First-principles data

Ag3 As1 Nd1 (space group P21/m), ISPIN = 1 / r2SCAN meta-GGA / volume 21.1 Å³ per atom
barium selenite (space group R3c) / r2SCAN meta-GGA / volume 16.4 Å³ per atom
Bi4 Fe1 Mn3 (space group P-3m1) / r2SCAN meta-GGA / volume 23.7 Å³ per atom
In4 N1 Sc4 (space group P4/mmm) / r2SCAN meta-GGA / volume 19.8 Å³ per atom
potassium trichlorocadmate (space group Pnma) / r²SCAN+rVV10 / volume 25.8 Å³ per atom
Ni2RuIr2 (space group C2/m) / r²SCAN+rVV10 / volume 12.6 Å³ per atom
As1 Cd1 Cl2 Ge1 In1 Se1 (space group P-3m1) / r2SCAN meta-GGA / volume 27.5 Å³ per atom
C2 Ga1 V3 (space group P63/mmc) / r2SCAN meta-GGA / volume 10.8 Å³ per atom
Br4 Cd2 Te3 (space group P-3m1) / r²SCAN+D4 / volume 31.5 Å³ per atom
Cd1 Se1 Te1 (space group P213) / r2SCAN meta-GGA / volume 28.0 Å³ per atom
corundum-type dirhodium trioxide / HSEsol / volume 10.2 Å³ per atom
As3 Ba1 Bi1 Mg4 Sr1 (space group C2/m) / r2SCAN meta-GGA / volume 27.8 Å³ per atom